Calculated properties

Within WC, PtPd2Au (space group P4/mmm) (+3% biaxial strain in the (001) plane, other dimensions held) is found to have a mean density of states in a window of roughly ±0.2 eV centred on EF of 1.644 states/eV per atom and a mean magnitude of the group velocity on the Fermi surface of 2.397 10⁵ m/s.